First-principles data

Compound; Symmetry; Method; Bulk modulus [GPa]
Ag2CaPbBr6; R3; PET-OMAD-S (machine-learned potential); 32
YPd2Al3; P6/mmm; PET-OMAD-S (machine-learned potential); 111
Th2NBiO; P3m1; SevenNet-0 (machine-learned potential); 107
BaGaPO; P3m1; MACE-MPA-0 (machine-learned potential); 53
Ga2B3As3Sb2; Imm2; PET-MAD-S 1.6 (machine-learned potential); 91
Fe8In; I4/mmm; PET-OMat-S (machine-learned potential); 125
TaRh; P4/mmm; GGA-PBEsol; 262
ScGaAl2N4; P2/m; GGA-PBEsol; 238
Y4Sc2C3; C2/m; GGA-PBEsol; 65
MgWRh2; P4/mmm; HSE06; 186
B4P2BiSb; P-4m2; HSE06; 130
RbKPdCl4; Pmmm; PET-MAD-S 1.6 (machine-learned potential); 16
Au3GaSb2; I4/mmm; PET-OMat-S (machine-learned potential); 67
Ba2FeO3; Immm; PET-OMat-S (machine-learned potential); 74
Ta3Au; Cmmm; PET-OMAD-S (machine-learned potential); 190
Sc3GaN4; Pmmm; PET-OMAD-S (machine-learned potential); 200
GaAlB2N4; Amm2; PET-OMAD-S (machine-learned potential); 260
MgCd3S3Se; Pm; GGA-PBEsol; 57
Zr4BN3; Pm-3m; GGA-PBEsol; 241
BAl3P3As; Pm; MACE-MPA-0 (machine-learned potential); 86
Al2Si2TeS; P2/m; optPBE-vdW; 31
NbMo3; Fm-3m; WC; 252
In4Al4NAs7; R3m; PET-MAD-S 1.6 (machine-learned potential); 67
Sr6Se3TeS2; C2/m; PET-OMAD-S (machine-learned potential); 41
Y2ScInN4; P4/mmm; BEEF-vdW; 157
TiRu7; Fm-3m; MACE-MPA-0 (machine-learned potential); 276
Ba2AsI; R3m; MACE-MPA-0 (machine-learned potential); 17
LaIrAl5; P4/mmm; PET-OMAD-S (machine-learned potential); 96
Bi2Sb2S2TeSe3; Cm; rVV10; 34
Ca8N2Sb2TeSe; Amm2; GGA-PBEsol; 51
Sr2TeI2; P-3m1; rVV10; 19
TaNi; P4/mmm; HSE06; 220